Sc4AsSe3 (space group Cmmm, #65), uniaxial [010] strain of +1.5% | HLE17 | near-Fermi-level density of states (DOS, window half-width ≈ 0.2 eV): 0.644 states/eV per atom
intermetallic BaNiSn2 (space group Cmcm, #63) | PBEsol | near-Fermi-level density of states (DOS, window half-width ≈ 0.2 eV): 0.600 states/eV per atom | shear modulus (VRH average): 32.09 GPa | polycrystalline Young's modulus (Hill): 82.04 GPa | Hill-averaged Poisson ratio: 0.278 | longitudinal sound speed in the polycrystalline material: 3.832 km/s | transverse wave speed c_T in a polycrystalline solid: 2.124 km/s
MoCu2B4 (space group Immm) | PBEsol | near-Fermi-level density of states (DOS, window half-width ≈ 0.2 eV): 0.562 states/eV per atom
vanadium rhenium sulfide (V2ReS6) (space group Cm, #8), uniaxial [010] strain of -0.75% | r2SCAN+D3(BJ) | near-Fermi-level density of states (DOS, window half-width ≈ 0.2 eV): 0.406 states/eV per atom | E_strained − E_unstrained: 0.643 meV per atom | uniaxial stress σ (positive in tension): -1.575 GPa